Simulation summary

| Crystal | Symmetry | Theory | Volume [Å³/atom] |
|---|---|---|---|
| Ruddlesden-Popper SrLa2Al2O7 | I4/mmm | PBE0 | 12.0 |
| NH4GeBr3 | R3m | r2SCAN+D4 | 19.8 |